Calculated properties

| compound | symmetry | system | functional | remark | result |
|---|---|---|---|---|---|
| (010)-oriented Ga2Ti2O7 surface | P2_1/c, #14 | 9.8 Å slab | DFT-r2SCAN | - | surface energy 0.99 J/m² |
| KTaN2 | I-42d, #122 | point defect V_Ta[0], cell size N_atoms = 32 | DFT-r2SCAN | - | cell spin magnetic moment 5 μ_B; maximum spin magnetic moment on a single atom 0.766 μ_B |
| Y2Fe2CSn2 | C2/m | - | DFT-PBEsol | - | heat of formation -0.49 eV atom⁻¹ |
| Al2C | P6_3/mmc, #194 | point defect Pb_Al, 1 in every 36 substituted | DFT-r2SCAN | - | lattice parameter a 3.134 Å; c-axis lattice parameter 9.384 Å; average nearest-neighbor distance at the 3-coordinate dopant site 2.374 Å; relative change in volume per atom 1.367 % |
| Hf4AlC2Se | P-6m2, #187 | - | MACE-MPA-0 (machine-learned potential) | - | C44 107.3 GPa; VRH Poisson's ratio 0.239; polycrystalline longitudinal sound velocity 5.167 km/s; polycrystalline transverse sound velocity 3.025 km/s; Debye temperature ΘD from the average sound velocity 392.9 K |
| CaMnIrO4 | P2/m, #10 | - | DFT-r2SCAN | doubtful: the cell and its end members may not have kept one structure | enthalpy of mixing ΔH_mix from the Cmmm end members Ca2IrO4 and Mn2IrO4 -38.58 meV atom⁻¹ |
| Y4S3O4 | Amm2, #38 | - | DFT-PBEsol | - | average electron effective mass 0.33 m_e |
| (100)-oriented ZrIrCu surface | Cmcm, #63 | 6.3 Å slab | r2SCAN+SOC | - | density of states N(E) averaged over approximately EF ± 0.2 eV 0.587 states/eV per atom |
| Mo2C | Pnnm | - | PET-MAD-S 1.6 (machine-learned potential) | - | average volume per atom 12.4 Å³ per atom |
| ScAlTa2O8 | Cmmm | (100) surface, 9.7 Å film | r2SCAN+rVV10 | - | surface energy 2.74 J/m² |
| β-ZrSi | Cmcm | Ti substituting for Zr, 1 in 12 | N12 | - | substitutional energy 0.59 eV |
| Ta3Nb3Co7 | R3m, #160 | point defect Sn_Ta (16-fold site), 1 in every 12 substituted | rev-vdW-DF2 | - | density of states N(E) averaged over approximately EF ± 0.4 eV 1.167 states/eV per atom |